First-principles data

When wurtzite boron phosphide (-3.6% biaxial strain in the (11-20) plane, other dimensions held) is calculated with PBE, the calculated band-gap energy is 0.3 eV. Measurements on unstrained BP (F-43m) find a band gap of 2.0 eV (298 K).